Calculated properties

crystal & space group & case & functional & remark & result & experiment \\
\hline
ordered CdMnS0.5Se1.5 & P1 & -1.2% uniaxial deformation along [001] & AK13 & - & harmonic mean of the directional hole effective masses 0.749 m₀; maximum spin magnetic moment on a single atom 4.494 Bohr magnetons & - \\
C3H9BrSn & P2_1/m & - & HSE06+D3 & doubtful & harmonic mean of the directional hole effective masses 3.070 m₀ & - \\
In5BiS9 & Cm & - & rev-vdW-DF2 & doubtful & harmonic mean of the directional hole effective masses 1.153 m₀ & - \\
ordered Cd0.25Zn0.75Se0.5Te0.5 & Pmm2 & - & PBEsol & - & harmonic mean of the directional hole effective masses 0.174 m₀; arithmetic mean of the Voigt and Reuss shear moduli 21.96 GPa; Young's modulus (Voigt–Reuss–Hill average) 58.04 GPa; Poisson's ratio (Hill) 0.321; vL (polycrystal) 3.842 km s⁻¹ & - \\
Pb2Ti4O9F2 & C2/m & - & PBEsol & - & harmonic mean of the directional hole effective masses 2.101 m₀ & - \\
CaIrO3-type magnesium metagermanate & - & +0.5% isotropic strain within the (001) plane & LAK & - & harmonic mean of the directional hole effective masses 1.603 m₀; strain energy Es 0.467 meV/atom; mean in-plane normal stress in the tension-positive convention 2.148 GPa & - \\
LaLuO3 (lanthanum lutetium oxide) & P3m1 & +1.5% uniaxial deformation along [11-20] & AM05 & - & harmonic mean of the directional hole effective masses 1.105 m₀ & - \\
KIrS2 & R-3m & - & LMBJ & - & harmonic mean of the directional hole effective masses 1.120 m₀ & - \\
Mg2LaTaO6 & C2/m & - & PBEsol & doubtful & harmonic mean of the directional hole effective masses 1.667 m₀ & - \\
C4H6N6O3 & C2/c & P = 1 GPa & TASK & doubtful & harmonic mean of the directional hole effective masses 5.367 m₀ & - \\
Sr3N2 (strontium nitride) & C2/m & +1.5% uniaxial deformation along [100] & PBEsol & - & harmonic mean of the directional hole effective masses 1.392 m₀; strain energy Es 0.446 meV/atom; σ_uniaxial (tensile > 0) 0.472 GPa & - \\
C10H6Cl2N2S2 & P-1 & P = 2 GPa & r²SCAN+D3(BJ)-ATM & - & harmonic mean of the directional hole effective masses 4.029 m₀ & - \\
HfS3 (hafnium trisulfide) & P2_1/m & +3% strain along the [100] axis, no transverse cell relaxation & LDA & - & harmonic mean of the directional hole effective masses 0.726 m₀; strain energy Es 6.625 meV/atom; σ_uniaxial (tensile > 0) 3.571 GPa & - \\
NaLi2YP2 & P-3m1 & - & TASK & - & harmonic mean of the directional hole effective masses 0.370 m₀ & - \\
Cs2CrF4 & I4/mmm & - & r²SCAN+rVV10 & not the ground state; doubtful & harmonic mean of the directional hole effective masses 4.167 m₀ & - \\
KNaMnH6 & F-43m & - & N12-SX & doubtful & harmonic mean of the directional hole effective masses 1.779 m₀ & - \\
InPbGaF6 & P312 & - & r2SCAN & - & harmonic mean of the directional hole effective masses 1.565 m₀; median photon energy hν for optical transitions 7.413 eV & - \\
LuBiAl2O6 & P4/mmm & - & OFR2 & doubtful & harmonic mean of the directional hole effective masses 1.016 m₀ & - \\
C8H4N2S2 & P21/c & - & optPBE-vdW & - & harmonic mean of the directional hole effective masses 3.146 m₀ & - \\
CaMnCl6 & R-3 & - & PBEsol & - & harmonic mean of the directional hole effective masses 2.876 m₀; arithmetic mean of the Voigt and Reuss shear moduli 13.30 GPa; Young's modulus (Voigt–Reuss–Hill average) 33.99 GPa; second-order elastic constant C11 40.83 GPa; second-order elastic constant C12 11.13 GPa; second-order elastic constant C13 20.07 GPa & - \\
orthorhombic strontium stannate & Pnma & - & LDA & - & harmonic mean of the directional hole effective masses 1.899 m₀ & - \\
CsAgCdS2 & I-4m2 & - & mBJ & - & harmonic mean of the directional hole effective masses 1.158 m₀; median photon energy hν for optical transitions 6.851 eV & - \\
MnC18N5H16O4 & P-1 & - & r²SCAN+rVV10 & doubtful & harmonic mean of the directional hole effective masses 1.396 m₀ & - \\
BePb4SSe4 & I4/m & - & PBEsol & - & harmonic mean of the directional hole effective masses 0.290 m₀ & - \\
ordered In0.75Al0.25P0.5Sb0.5 & Cm & - & r2SCAN & - & harmonic mean of the directional hole effective masses 0.125 m₀ & - \\
Na3AlF6 & I4/mmm & at 15 GPa & LDA & doubtful & harmonic mean of the directional hole effective masses 4.342 m₀ & - \\
KAu2PSe4 & I222 & - & MGGAC & - & harmonic mean of the directional hole effective masses 0.542 m₀ & - \\
BaGe3O4 & P-62c & - & r2SCAN & - & harmonic mean of the directional hole effective masses 0.820 m₀ & - \\
RaSrSTe & R3m & fixed BaSrSTe cell & r²SCAN+rVV10 & - & harmonic mean of the directional hole effective masses 0.497 m₀ & - \\
ordered AlP0.25As0.25Sb0.5 & I-42m & - & TASK & - & harmonic mean of the directional hole effective masses 0.298 m₀ & - \\
C10H14O4Pt & P-1 & P = 4 GPa & r²SCAN+D3(BJ)-ATM+SOC & doubtful & harmonic mean of the directional hole effective masses 1.583 m₀ & - \\
Bi2Te3 (bismuth telluride) & P-3m1 & +1% isotropic strain within the (0001) plane & GLLB-SC & - & harmonic mean of the directional hole effective masses 0.493 m₀ & unstrained Bi2Te3 (R-3m): hole mass 0.21 m_e (300 K) \\